First-principles data

* Sn$_3$S$_4$Se$_2$ (space group No. 12): DFT-LDA hole effective mass (harmonic mean over directions) 0.520 m_e, Voigt–Reuss–Hill shear modulus 23.48 GPa, Hill Young's modulus E$_H$ 58.73 GPa, VRH Poisson's ratio 0.250
* Zn2CdHgS3Se (space group Amm2): Stillinger-Weber (force field) lowest optical phonon frequency at Γ (imaginary shown as negative) 59.46 cm-1